DFT results

r²SCAN gives an In atom (bonded to 5 O; to 6 O without the defect; 2.70 Å from the defect) at interstitial H (charge +1; as a hydroxyl; nearest metals Zn at 2.4 Å, Zn at 2.5 Å, Zn at 2.6 Å, Ga at 2.6 Å and In at 2.6 Å) in amorphous InGaZnO4 quenched at 270 K/ps (remark: not checked against measurements; a learned potential made the glass; without the cell's charged background, about 0.2 eV higher per unit of positive charge; with the core hole its sign may differ) a ΔEB(In 1s, initial state) with respect to the pristine-film In average of 0.21 eV and an initial-state ΔBE(In 1s) vs. the same atom without the defect of 0.26 eV.